Simulation summary

1. Ba2Sr2HfTiS8 (No. 38): HSE06 hybrid DFT average distance from Hf to its 6 nearest neighbors 2.481 Å
2. HfTi3N4Se2 (No. 8): PET-OMat-S (machine-learned potential) bulk modulus K 144 GPa
3. V2NiCu (No. 123), (110) surface plane, t_film = 7.0 Å: HSE06 hybrid DFT calculated VBM–CBM gap 0.00 eV
4. InGa4As2Sb3 (No. 160), Ge_Sb defect (site 3 of 3), 1 out of 9: r2SCAN meta-GGA density of states within about 0.4 eV of the Fermi energy 0.144 states/eV per atom